Computed values

In on Si's site at the Si core of the Frank partial of vacancy type in SiC (P63mc) (4H polytype, Burgers vector 1/4[0001], line along ⟨11-20⟩, fault plane (0001), lowest core structure found, one defect per 12.3 Å of line) was studied in dielectric-dependent r2SCAN hybrid on r2SCAN geometries (remark: the same calculation in r2SCAN missed its lab check in Si; the clean core has a lower form, which was corrected for), where its binding energy to the dislocation (positive if they attract, Fermi level at mid-gap, charge 0 at the core and -1 in the bulk) equals 2.12 eV.